{"formula": "Hf2ZnN", "sg": "P63/mmc, no. 194", "xc": "r2SCAN", "C_abs/V of a small sphere in water (400–700 nm) [μm²/μm³]": 16, "C_abs/V of a small sphere in water (700–1350 nm) [μm²/μm³]": 5.4}
{"formula": "Ti3Nb4Mo2", "sg": "C2/m, no. 12", "xc": "r2SCAN", "C_abs/V of a small sphere in water (400–700 nm) [μm²/μm³]": 12, "C_abs/V of a small sphere in water (700–1350 nm) [μm²/μm³]": 3.7}
{"formula": "Mg5Cu6Al", "sg": "Immm, no. 71", "xc": "r2SCAN", "C_abs/V of a small sphere in water (400–700 nm) [μm²/μm³]": 11, "C_abs/V of a small sphere in water (700–1350 nm) [μm²/μm³]": 3.8}
{"formula": "V5W4Zn", "sg": "P4/mmm, no. 123", "xc": "r2SCAN", "C_abs/V of a small sphere in water (400–700 nm) [μm²/μm³]": 11, "C_abs/V of a small sphere in water (700–1350 nm) [μm²/μm³]": 3.9}
{"formula": "ScZrNiRu", "sg": "Pmmm, no. 47", "xc": "r2SCAN", "C_abs/V of a small sphere in water (400–700 nm) [μm²/μm³]": 13, "C_abs/V of a small sphere in water (700–1350 nm) [μm²/μm³]": 7.2}
{"formula": "Sr2Mg2Zn15", "sg": "R-3m, no. 166", "xc": "r2SCAN", "C_abs/V of a small sphere in water (400–700 nm) [μm²/μm³]": 9.8, "C_abs/V of a small sphere in water (700–1350 nm) [μm²/μm³]": 3.2}
{"formula": "YAgGe2", "sg": "P21/m", "xc": "r2SCAN", "C_abs/V of a small sphere in water (400–700 nm) [μm²/μm³]": 12, "C_abs/V of a small sphere in water (700–1350 nm) [μm²/μm³]": 4.4}
{"formula": "La2Cu7Ga3", "sg": "P2/m, no. 10", "xc": "r2SCAN", "C_abs/V of a small sphere in water (400–700 nm) [μm²/μm³]": 22, "C_abs/V of a small sphere in water (700–1350 nm) [μm²/μm³]": 4.8}
{"formula": "Sr2Ta2O5N", "sg": "P4/mmm, no. 123", "xc": "r2SCAN", "C_abs/V of a small sphere in water (400–700 nm) [μm²/μm³]": 3.6, "C_abs/V of a small sphere in water (700–1350 nm) [μm²/μm³]": 38}
{"formula": "Sc2Pd9In", "sg": "P4/mmm", "xc": "r2SCAN", "C_abs/V of a small sphere in water (400–700 nm) [μm²/μm³]": 11, "C_abs/V of a small sphere in water (700–1350 nm) [μm²/μm³]": 5.7}
{"formula": "SrPd2SnSi", "sg": "P4/nmm", "xc": "r2SCAN", "C_abs/V of a small sphere in water (400–700 nm) [μm²/μm³]": 35, "C_abs/V of a small sphere in water (700–1350 nm) [μm²/μm³]": 4.3}
{"formula": "ScZrCoCu", "sg": "F-43m, no. 216", "xc": "r2SCAN", "C_abs/V of a small sphere in water (400–700 nm) [μm²/μm³]": 18, "C_abs/V of a small sphere in water (700–1350 nm) [μm²/μm³]": 7.3}
{"formula": "Ag3Au2In", "sg": "C2/c, no. 15", "xc": "r2SCAN", "C_abs/V of a small sphere in water (400–700 nm) [μm²/μm³]": 24, "C_abs/V of a small sphere in water (700–1350 nm) [μm²/μm³]": 2.3}
{"formula": "La2Rh4Sn3As", "sg": "P-4m2, no. 115", "xc": "r2SCAN", "C_abs/V of a small sphere in water (400–700 nm) [μm²/μm³]": 20, "C_abs/V of a small sphere in water (700–1350 nm) [μm²/μm³]": 7.1}
{"formula": "Au2Zn3Sn2", "sg": "P63/mmc", "xc": "r2SCAN", "C_abs/V of a small sphere in water (400–700 nm) [μm²/μm³]": 11, "C_abs/V of a small sphere in water (700–1350 nm) [μm²/μm³]": 3.5}
{"formula": "Y4RuCd", "sg": "F-43m, no. 216", "xc": "r2SCAN", "C_abs/V of a small sphere in water (400–700 nm) [μm²/μm³]": 15, "C_abs/V of a small sphere in water (700–1350 nm) [μm²/μm³]": 5.4}
{"formula": "Rb (elemental rubidium)", "sg": "I4/mmm, no. 139", "xc": "r2SCAN", "C_abs/V of a small sphere in water (400–700 nm) [μm²/μm³]": 36, "C_abs/V of a small sphere in water (700–1350 nm) [μm²/μm³]": 66}
{"formula": "La2AgZn4Si3", "sg": "P-4m2, no. 115", "xc": "r2SCAN", "C_abs/V of a small sphere in water (400–700 nm) [μm²/μm³]": 12, "C_abs/V of a small sphere in water (700–1350 nm) [μm²/μm³]": 4.4}
{"formula": "TbPdGe2", "sg": "Immm", "xc": "r2SCAN", "C_abs/V of a small sphere in water (400–700 nm) [μm²/μm³]": 15, "C_abs/V of a small sphere in water (700–1350 nm) [μm²/μm³]": 5.7}
{"formula": "Zr5As3S", "sg": "P63/mcm, no. 193", "xc": "r2SCAN", "C_abs/V of a small sphere in water (400–700 nm) [μm²/μm³]": 19, "C_abs/V of a small sphere in water (700–1350 nm) [μm²/μm³]": 4.0}
{"formula": "Pt3Zn3Ga", "sg": "R-3m, no. 166", "xc": "r2SCAN", "C_abs/V of a small sphere in water (400–700 nm) [μm²/μm³]": 25, "C_abs/V of a small sphere in water (700–1350 nm) [μm²/μm³]": 3.8}
{"formula": "ScV2Ru3", "sg": "P4/mmm, no. 123", "xc": "r2SCAN", "C_abs/V of a small sphere in water (400–700 nm) [μm²/μm³]": 7.0, "C_abs/V of a small sphere in water (700–1350 nm) [μm²/μm³]": 2.9}
{"formula": "YScPdAu", "sg": "F-43m", "xc": "r2SCAN", "C_abs/V of a small sphere in water (400–700 nm) [μm²/μm³]": 32, "C_abs/V of a small sphere in water (700–1350 nm) [μm²/μm³]": 8.3}
{"formula": "Ba3InBi", "sg": "C2/m, no. 12", "xc": "r2SCAN+rVV10", "C_abs/V of a small sphere in water (400–700 nm) [μm²/μm³]": 18, "C_abs/V of a small sphere in water (700–1350 nm) [μm²/μm³]": 6.1}